DFT results

| compound | space group | theory | remark | me* [m_0] |
|---|---|---|---|---|
| Al4As3In2P3 | P3m1, trigonal | r2SCAN | - | 0.36 |
| AlCaOSb | P63mc, hexagonal | mBJ | - | 0.31 |
| In3Ga2AsP4 | R3m | r2SCAN | - | 0.08 |
| ordered LaAl0.5Ga0.5O3 | R-3, rhombohedral | HSE06 | - | 0.92 |
| F4MgRbTl | I4mm, tetragonal | PBEsol | - | 0.63 |
| ordered Al0.375Ga0.625P0.375As0.5Sb0.125 | Pm, monoclinic | r2SCAN | - | 0.12 |
| Si4Se7S | P3m1 | LDA | doubtful: the gap is so narrow that the bands may be inverted | 0.38 |
| ScGaAlN3 | P-3m1 | LDA (VWN) | - | 0.36 |
| BaMgSn2Te4 | P2/m, monoclinic | HSE06 | - | 0.21 |
| As2CdP2PbSr4 | Pm, monoclinic | HSE06 | - | 0.28 |
| K2Pd3Te4 | Fmmm, orthorhombic | r²SCAN+rVV10+SOC | doubtful: the gap is so narrow that the bands may be inverted | 0.39 |
| HfS6TiZr | P312, trigonal | OFR2 | - | 0.71 |
| KLiB2O4 | I-4 | SOGGA | - | 0.67 |
| ordered LiIn0.5Ga0.5Te2 | I-4, tetragonal | r²SCAN+D3(BJ)-ATM | doubtful | 0.27 |
| Na6S2Se | I4/mmm | HISS | - | 0.30 |
| BaCa2S3 | Immm, orthorhombic | HSEsol | doubtful | 0.40 |
| Br6GaIn2Na | R-3, rhombohedral | r2SCAN | - | 0.87 |
| K2SeSnTe | P21/m, monoclinic | HISS | - | 0.33 |
| NiRuSn2V2 | I-42d, tetragonal | r2SCAN | - | 1.22 |
| AlInMgO4 | Imma, orthorhombic | r2SCAN | - | 0.32 |
| ordered CsLi2As0.5Sb0.5 | Pmm2, orthorhombic | HSEsol+SOC | - | 0.25 |
| RbSnInBr6 | P312 | HISS | - | 0.82 |
| Zn2SeTe | P3m1 | SG4 | - | 0.09 |
| As2K3MgRb | R3m, rhombohedral | r2SCAN | - | 0.22 |
| Ag2HgSe4 | I41/a, tetragonal | HSE12 | - | 0.32 |
| As2CaGa2O7 | R32, rhombohedral | OFR2 | - | 1.55 |
| CsRbScInO4 | P2/m | PBEsol | - | 0.35 |
| AlNbO4 | F-43m, cubic | AM05 | - | 2.38 |
| ordered Mg0.4Cd0.2Hg0.4Te | R3m, rhombohedral | r2SCAN | - | 0.06 |
| ordered GaGeTe0.75S0.25 | Pm, monoclinic | r²SCAN+rVV10 | - | 0.16 |
| MgZnSn2Se3Te | Cm | HSE06 | - | 0.21 |
| Cd6Hg2Se5Te3 | P3m1 | MGGAC | - | 0.13 |